According to r²SCAN, the (110) surface of Ba4Mg5La [P4/mmm] (5.9 Å film) has a workfunction of 2.61 eV.